DFT results

With PBE, we obtain for ordered In<sub>0.5</sub>Ga<sub>0.5</sub>AlO<sub>3</sub> in #146 ((0001) biaxial strain, ε = +1%) a total energy per atom referenced to zero strain of 2.612 meV/atom and an average in-plane stress (tensile positive) of 4.438 GPa.
With EAM (force field), we obtain for Ta2W2Mo3 in C2/m (-2.4% biaxial strain in the (001) plane, other dimensions held) a total energy per atom referenced to zero strain of 36.43 meV/atom and an average in-plane stress (tensile positive) of -15.73 GPa.
With vdW-DF-cx, we obtain for ordered Sn<sub>0.2</sub>Si<sub>0.3</sub>Ge<sub>0.5</sub> in #44 (under uniaxial strain of +1.5% in the [010] direction) a total energy per atom referenced to zero strain of 1.847 meV/atom and a uniaxial stress (tension positive) of 1.619 GPa.
Calculations on TiO<sub>2</sub> in #154 ((0001) biaxial strain, ε = +1.6%) with Buckingham (force field) yield a total energy per atom referenced to zero strain of 1.258 meV/atom and an average in-plane stress (tensile positive) of 0.579 GPa.
Calculations on InGaZnO4 in R3m (+2.4% biaxial strain in the (0001) plane) with PBEsol yield a total energy per atom referenced to zero strain of 9.932 meV/atom and an average in-plane stress (tensile positive) of 5.619 GPa.
Calculations on BiTaO<sub>4</sub> in #141 (under uniaxial strain of -1% in the [001] direction) with PBEsol yield a total energy per atom referenced to zero strain of 0.984 meV/atom and a uniaxial stress (tension positive) of -1.912 GPa.
With CHGNet 0.3.0 (machine-learned potential), we obtain for ordered Sc<sub>0.25</sub>In<sub>0.25</sub>Al<sub>0.5</sub>N in #156 ((10-10) biaxial strain, ε = -2%) a total energy per atom referenced to zero strain of 6.358 meV/atom and an average in-plane stress (tensile positive) of -3.890 GPa.
With LDA, we obtain for a free-standing 2D crystal of ordered Ge<sub>0.5</sub>Sn<sub>0.5</sub>Se<sub>2</sub> (+0.8% equibiaxial in-plane strain) a total energy per atom referenced to zero strain of 1.292 meV/atom and a mean in-plane stress (σ<sub>xx</sub> + σ<sub>yy</sub>)/2 (negative in compression) of 0.738 N/m.
With MACE-MPA-0 (machine-learned potential), we obtain for ordered In<sub>0.5</sub>Ga<sub>0.5</sub>P<sub>0.5</sub>As<sub>0.5</sub> in #156 ((0001) plane strained biaxially by -2.4%, remaining dimensions unchanged) a total energy per atom referenced to zero strain of 13.22 meV/atom and an average in-plane stress (tensile positive) of -3.688 GPa.
Calculations on marcasite FeTe<sub>2</sub> in #58 (under uniaxial strain of -1% in the [010] direction) with PBE yield a total energy per atom referenced to zero strain of 1.447 meV/atom and a uniaxial stress (tension positive) of -2.179 GPa.
With rVV10, we obtain for ZrS<sub>3</sub> in #11 ((001) biaxial strain, ε = +2%) a total energy per atom referenced to zero strain of 6.970 meV/atom and an average in-plane stress (tensile positive) of 2.530 GPa.
Calculations on GeSi<sub>2</sub> in #12 (under uniaxial strain of +1.2% in the [100] direction) with TPSS yield a total energy per atom referenced to zero strain of 1.528 meV/atom and a uniaxial stress (tension positive) of 1.921 GPa.